Calculated properties

Q: What does HSE06+D3 give for a two-dimensional (2D) nanosheet of Mo2S3Se (Pmc2_1, #26) (N = 3 layers) (remark: doubtful)?
A: The E_vac − E_VBM is 6.21 eV.

Q: What does r2SCAN+D4 give for NaCuF3 (Pnma, #62)?
A: The mean atomic volume is 11.5 Å³ per atom.

Q: What does rMGGAC give for a (010)-oriented slab of InSn5 (film thickness ca. 14 Å, Miller indices {110} in the underlying tetragonal lattice, Pb substitution at the outermost Sn positions)?
A: The average DOS within approximately ±0.2 eV of the Fermi level is 0.441 states/eV per atom.

Task: estimate the hybrid DFT (HSE06) result for the neutral Pt vacancy (V_Pt) in CrB-type HfPt (periodic cell with 24 atoms).
Answer: average DOS within approximately ±0.4 eV of the Fermi level 0.443 states/eV per atom

Q: What does DFT (PBEsol) give for the (110) surface of AuAgIn (I4mm) (12.6 Å film)?
A: The electron work function is 4.58 eV.

Q: What does r2SCAN+SOC give for Ge substituting for As (site 3 of 4) in In3GaP2As2 (R3m) (1 in 12) (remark: doubtful: it includes the strain energy of another functional's geometry)?
A: The substitution energy E_sub is 1.46 eV.

Q: What does DFT (PBEsol) give for Zr2S (Cmcm, #63)?
A: The mean atomic volume is 19.7 Å³ per atom.

Task: estimate the DFT (LDA) result for substitutional Nb on the Mo site (Nb_Mo) (site 2 of 2) in VMo2TaS8 (Pmm2, #25) (substitution level 1/4).
Answer: average DOS within approximately ±0.4 eV of the Fermi level 0.567 states/eV per atom

Task: estimate the DFT (PBEsol) result for the LaYAl2(110) surface (P4/mmm, #123) (5.2 Å thin film).
Answer: electron work function 2.92 eV

Q: What does r2SCAN+rVV10 give for substitutional F on the O site (F_O) (site 2 of 3) in Sn5O6 (P2_1/c, #14) (substitution level 1/24)?
A: The lattice constant a is 13.58 angstrom, the cell parameter along the b axis is 4.834 angstrom, the c lattice constant is 5.763 angstrom, the average nearest-neighbor distance at the 3-coordinate dopant site is 2.318 angstrom and the ΔV_atom/V_atom is 0.069 %.

Task: estimate the DFT (r2SCAN) result for CoRh4PtNi2 (Cm).
Answer: D_calc 12.44 g/cm^3, average nearest-neighbor distance 2.579 angstrom, lattice constant a 17.24 angstrom, cell parameter along the b axis 2.656 angstrom, c lattice constant 4.586 angstrom and β (conventional cell) 95.15 degrees

Task: estimate the PET-OMat-S (machine-learned potential) result for a neutral Pd-on-Ni antisite defect (Pd_Ni) in WPdNi2Ge2 (P4mm, #99) (24-atom simulation cell, with respect to the elemental phases).
Answer: formation energy 0.33 eV

Task: estimate the DFT (PBEsol) result for substitutional Se on the Sn site (Se_Sn) in Cu2SnTe3 (Cm, #8) (substitution level 1/5).
Answer: substitution energy E_sub 1.14 eV

Q: What does DFT (LDA) give for the Mn2Fe3(100) surface (C2/m, #12) (5.7 Å thin film) (remark: doubtful: it includes the strain energy of another functional's geometry)?
A: The γ_surf is 3.71 J/m^2.

Q: What does DFT (r2SCAN) give for substitutional Os on the Fe site (Os_Fe) in FePd5Au2 (I4/mmm, #139) (substitution level 1/4)?
A: The lattice constant a is 5.640 angstrom, the c lattice constant is 7.718 angstrom, the average nearest-neighbor distance at the 12-coordinate dopant site is 2.799 angstrom and the ΔV_atom/V_atom is 0.196 %.

Task: estimate the DFT (r2SCAN) result for substitutional vanadium on the Ta site in Heusler TaCo2Al (substitution level 1/8).
Answer: average DOS within approximately ±0.4 eV of the Fermi level 0.229 states/eV per atom, near-EF spin polarization 96.81 %, M_tot per cell 16 μB and highest spin moment of any atom 1.173 μB